According to LDA, neutral lithium in an interstitial position (Li(i)) in ScGa2AlO6 in Cm (30 atoms per supercell, pure elements as reference) (remark: doubtful: it includes the strain energy of another functional's geometry) has a defect formation energy of 0.01 eV.

Measurements on Cu (Fm-3m) find a plasma energy of 9.3 eV (optical constants). According to PBEsol, Cu in Fm-3m has a density of electronic states g(E) within roughly 0.4 eV on either side of the Fermi level of 0.329 states/eV per atom, an isotropically averaged Drude plasma energy of 9.062 eV and a bulk resistivity × MFP, directional mean of 6.575 10⁻¹⁶ Ω m².

At the PBEsol+D3(BJ) level, a neutral vacant oxygen site (Va(O)) in MgO in Fm-3m (Mg-rich environment, 54 atoms per supercell) shows a defect formation energy of 1.28 eV.

According to PBEsol, YScAl2O6 in R3 has an average electron effective mass of 0.75 m0.

According to r²SCAN+rVV10, a niobium atom occupying a tungsten lattice site (Nb(W)) in C15 ZrW2 (1 out of 16) (remark: doubtful: it includes the strain energy of another functional's geometry) has an energy of substitution of 0.34 eV.

According to PBE, an ordered Ga0.5Al0.5N(11-20) slab in R-3m (slab thickness = 4.4 Å) has a surface energy of 2.55 J m-2.

According to PBE+D3(BJ), Sc substituting for Nb in NbWS4 in P-6m2 (1 in 4) has a unit cell dimension a of 3.248 Å, a c of 12.00 Å, a mean distance between the dopant and its 6 nearest neighbours of 2.507 Å and a change in average atomic volume of 1.633 %.

At the PBE level, Sr2ScTaO6 in Fm-3m (remark: doubtful) shows a hole conductivity effective mass (directional harmonic mean) of 1.316 m0.

At the GFN1-xTB (tight binding) level, Si3C in Pmn2_1 shows a density of electronic states g(E) within roughly 0.4 eV on either side of the Fermi level of 0.156 states/eV per atom.

At the mBJ level, In3GaO6 in R3 shows a calculated largest gap near E_F of 3.097 eV and a calculated gap between the highest occupied and lowest unoccupied levels of 3.097 eV.

According to PBE, Hf2Ti2CN3 in R3m has a density of electronic states g(E) within roughly 0.4 eV on either side of the Fermi level of 0.340 states/eV per atom.

At the LDA level, neutral carbon in an interstitial position (C(i)) in IrRh2Al3 in Cmmm (24-atom simulation cell) (remark: doubtful) shows a density of electronic states g(E) within roughly 0.4 eV on either side of the Fermi level of 0.386 states/eV per atom.